{"compound": "zinc-blende gallium arsenide", "system": "point defect Sb_Ga, 6.25% Sb doping", "method": "optB86b-vdW", "calculated HOMO-LUMO gap [eV]": 0.000}